First-principles data

## amorphous InGaZnO4 with 6.9 OH/nm², band of the C-C stretch of CH3 bonded to C (mixed with the rock of CH3 bonded to C; skeletal bend at C bonded to three C and N; the highest in wavenumber of 4 such; 2 modes per cell) at the reacting site before the step O-SiH2(NHtBu)* + H2O → O-SiH2(OH)* + tBuNH2 (earlier: SiH2(NHtBu)2 binds at O-H and loses NHtBu as tBuNH2), computational cell 1.2 nm² in area
rev-vdW-DF2 results
remark: such values missed their lab check in r2SCAN+rVV10; one small patch, and a learned potential made the glass
intensity-weighted average harmonic wavenumber: 1211 cm^-1

## amorphous SiO2 with 4.1 OH/nm², band of the Si-O stretch of O bonded to Mo and Si (mixed with the symmetric Mo-O stretch of O bonded to Mo and Si; the higher in wavenumber of 2 such; one mode per cell) at the reacting site before the step O-H* + (O)2MoCl3* → (O)3MoCl2* + HCl (earlier: MoCl5 binds at O-H and loses Cl as HCl, then the grafted group loses Cl as HCl to another O-H), computational cell 1.5 nm² in area
PBEsol results
remark: such values missed their lab check in r2SCAN+rVV10; one small patch, and a learned potential made the glass
band position (harmonic approximation): 939 cm^-1

## bare cobalt (0001) substrate, band of the Mo-O stretch of O bonded to two Co and Mo (one mode per cell) at the reacting site after the step MoO2Cl2 → MoO2Cl* + Cl*, computational cell 0.8 nm² in area
rev-vdW-DF2 results
remark: such values missed their lab check in r2SCAN+rVV10; the product may have lower forms
band position (harmonic approximation): 657 cm^-1

## β-Si3N4(0001) with 6.0 NH2 and 6.0 NH per nm², band of the Si-N stretch of NH2 bonded to Si (one mode per cell) at the reacting site before the step N-MoCl4* + NH3 → N-MoCl3(NH2)* + HCl (earlier: MoCl5 binds at N-H and loses Cl as HCl; one surface proton had also moved), 1.5 nm² cell
rev-vdW-DF2 results
remark: such values missed their lab check in r2SCAN+rVV10
band position (harmonic approximation): 872 cm^-1

## hydroxylated monoclinic HfO2(-111) with terminal and bridging OH densities of 2.3 and 2.3 nm⁻² respectively, band of the bend of OH bonded to two Hf (the 2nd highest in wavenumber of 3 such; one mode per cell) at the reacting site before the step O-H* + HfCp2Cl2 → O-Hf(C5H5)2Cl* + HCl, computational cell 1.3 nm² in area
r2SCAN+rVV10 results
remark: such values missed their lab check in r2SCAN+rVV10; other bonds also changed, which the equation doesn't show
band position (harmonic approximation): 721 cm^-1
harmonic frequency with H replaced by D: 531 cm^-1

## hydroxyl-terminated α-Al2O3(0001) (15.3 μ-OH/nm²), band of the symmetric Si-C stretch of CH3 bonded to Si (one mode per cell) at the reacting site before the step O-H* + O-SiMe2(NMe2)* → (O)2SiMe2* + HNMe2 (earlier: SiMe2(NMe2)2 binds at O-H and loses NMe2 as HNMe2), computational cell 1.4 nm² in area
rev-vdW-DF2 results
remark: such values missed their lab check in r2SCAN+rVV10
band position (harmonic approximation): 663 cm^-1

## bare ruthenium (0001) substrate, band of the twist of CH2 bonded to C and two Ru (one mode per cell) at the reacting site after the step Et* → CH2=CH2* + H* (earlier: Et is adsorbed alone), computational cell 1.0 nm² in area
r2SCAN+rVV10 results
remark: such values missed their lab check in r2SCAN+rVV10; the product may have lower forms
band position (harmonic approximation): 842 cm^-1
harmonic frequency with H replaced by D: 599 cm^-1

## Si(110) with adsorbed H covering the rest of the surface, band of the Si-H stretch of SiH bonded to three Si (2 modes per cell) beside the reacting site before the step SiH2Cl2(g) → SiH2Cl* + Cl* (at two bonded surface atoms (bare Si and bare Si)), computational cell 1.3 nm² in area
r2SCAN+rVV10 results
intensity-weighted average harmonic wavenumber: 2145 cm^-1
anharmonic frequency (Morse estimate): 2064 cm^-1
harmonic frequency with H replaced by D: 1542 cm^-1

## zinc-blende GaAs (F-43m), Be on Ga's site next to N on As's site, charge -1, C3v symmetry, local vibrational mode: the 2nd highest of 4, shared by the defect's N and Be, 2-fold degenerate
PBEsol at r2SCAN's lattice results
harmonic vibrational frequency (64-site supercell, single k-point): 468 cm^-1

## bare tungsten (110) substrate, band of the skeletal bend at Si bonded to three C and three W (mixed with the W-C stretch of CH3 bonded to Si and W; symmetric W-Si stretch of Si bonded to three C and three W; one mode per cell) at the reacting site after the step SiMe3(NMe2) → SiMe3* + NMe2*, computational cell 1.1 nm² in area
rev-vdW-DF2 results
remark: such values missed their lab check in r2SCAN+rVV10; the product may have lower forms
band position (harmonic approximation): 323 cm^-1

## Si0.5Ge0.5(100) with OH at each dimer's Si site and H at its Ge site, arranged on alternate sides of the dimer row, band of the rock of CH3 bonded to N (the 2nd highest in wavenumber of 3 such; 3 modes per cell) at the reacting site after the step O-H* + Hf(NMe2)4 → O-Hf(NMe2)3* + HNMe2, computational cell 1.2 nm² in area
PBEsol results
remark: one random arrangement of the alloy; the product may have lower forms
intensity-weighted average harmonic wavenumber: 1107 cm^-1

## pristine GaN(10-10), band of the antisymmetric deformation of CH3 bonded to N (the higher in wavenumber of 2 such; 2 modes per cell) at the reacting site after the step SiMe3(NMe2) → SiMe3* + NMe2*, computational cell 1.0 nm² in area
r2SCAN+rVV10 results
remark: the product may have lower forms
intensity-weighted average harmonic wavenumber: 1495 cm^-1
harmonic frequency with H replaced by D: 1078 cm^-1